Calculated properties

AlMg (P-6m2, no. 187) | MACE-MPA-0 (machine-learned potential) | modulus of rigidity (Hill average) 19.70 GPa | VRH Young's modulus 52.53 GPa | E − E(CuPt-type) 6.38 meV/atom | Poisson's ratio (Voigt–Reuss–Hill average) 0.333 | speed of sound (longitudinal, polycrystalline) 6.040 km/s | speed of sound (shear waves, polycrystal) 3.020 km/s
CHf2N3Nb2 (I4/mmm, no. 139), P = 10 GPa | DFT-PBEsol | average volume per atom 11 Å³/atom
O5Sn3Zn2 (I4/mmm, no. 139) | DFT (LDA) | minimum optical phonon frequency ω_min at the Γ point (imaginary modes negative) -351.9 cm^-1
CLi (Immm, no. 71), (010) biaxial strain, ε = +1% | DFT-PBEsol | orientationally averaged effective hole mass (harmonic average) 1.781 m₀ | strain energy 0.479 meV/atom | mean biaxial stress (tension positive) 0.936 GPa
Cl3CsTl (Pm-3m, no. 221) | SevenNet-0 (machine-learned potential) | enthalpy of formation -1.4 eV/atom
CdN2 (I4/mmm, no. 139) | DFT (r2SCAN) | minimum optical phonon frequency ω_min at the Γ point (imaginary modes negative) -55.83 cm^-1
Al2GeO6Sn (R3, no. 146), (0001) biaxial strain, ε = +2.4% | PBE+D3(BJ) (remark: doubtful: it includes the strain energy of another functional's geometry) | strain energy -1.291 meV/atom
marcasite FeS2 (Pnnm, no. 58) | DFT (r2SCAN) | calculated minimum vertical band gap 1.593 eV